Computed values

Calculations on MgSb3 in No. 25 with r2SCAN+rVV10 yield a first-neighbor distance r(Sb–Sb) of 2.83 Å and a minimum magnesium–antimony bond distance d_min of 2.98 Å. With r²SCAN, we obtain for NpNi2Si2 in No. 139 a minimum nickel–silicon bond distance d_min of 2.30 Å and a minimum neptunium–silicon bond distance d_min of 3.05 Å. Calculations on Cs4PmAc3S8 in R-3m with r2SCAN+rVV10 yield a minimum promethium–sulfur bond distance d_min of 2.89 Å, a minimum actinium–sulfur bond distance d_min of 2.99 Å and a minimum cesium–sulfur bond distance d_min of 3.52 Å. With r²SCAN, we obtain for ZrNiB4 in No. 65 a first-neighbor distance r(B–B) of 1.70 Å, a minimum nickel–boron bond distance d_min of 2.18 Å and a minimum zirconium–boron bond distance d_min of 2.51 Å. With r²SCAN, we obtain for Ni6Pd2N in No. 225 a minimum nickel–nitrogen bond distance d_min of 1.90 Å and a minimum nickel–palladium bond distance d_min of 2.60 Å. Calculations on TiNb2Ga4 in No. 139 with r²SCAN yield a first-neighbor distance r(Ga–Ga) of 2.61 Å, a minimum niobium–gallium bond distance d_min of 2.72 Å and a minimum titanium–gallium bond distance d_min of 2.74 Å. Calculations on Ni3PtCu3 in No. 176 with r²SCAN yield a first-neighbor distance r(Cu–Cu) of 2.48 Å, a first-neighbor distance r(Ni–Ni) of 2.48 Å and a minimum nickel–platinum bond distance d_min of 2.55 Å. With r²SCAN, we obtain for Ca9In4 in No. 87 a minimum calcium–indium bond distance d_min of 3.21 Å. Calculations on Ni4Zn9 in No. 217 with r²SCAN yield a minimum nickel–zinc bond distance d_min of 2.47 Å. With r²SCAN, we obtain for MgZn2-type ThTc2 a first-neighbor distance r(Tc–Tc) of 2.57 Å and a minimum thorium–technetium bond distance d_min of 3.09 Å. With r²SCAN, we obtain for Na3Mn3VSe8 in No. 166 a minimum manganese–selenium bond distance d_min of 2.56 Å, a minimum vanadium–selenium bond distance d_min of 2.56 Å and a minimum sodium–selenium bond distance d_min of 2.95 Å. Calculations on TiP4O12 in No. 15 with r²SCAN yield a minimum phosphorus–oxygen bond distance d_min of 1.45 Å and a minimum titanium–oxygen bond distance d_min of 1.91 Å. With r²SCAN, we obtain for Y3NbRu4 in No. 123 a minimum niobium–ruthenium bond distance d_min of 2.75 Å and a minimum yttrium–ruthenium bond distance d_min of 2.87 Å. Calculations on Rh2IrAl3 in P4/mmm with r²SCAN yield a minimum rhodium–aluminum bond distance d_min of 2.58 Å and a minimum iridium–aluminum bond distance d_min of 2.59 Å. With r²SCAN, we obtain for Rb2Pu2O7 in No. 74 a minimum plutonium–oxygen bond distance d_min of 1.82 Å and a minimum rubidium–oxygen bond distance d_min of 2.76 Å. Calculations on Co2RhIr2 in No. 164 with r²SCAN yield a first-neighbor distance r(Co–Co) of 2.43 Å, a minimum cobalt–iridium bond distance d_min of 2.59 Å and a first-neighbor distance r(Rh–Rh) of 2.66 Å.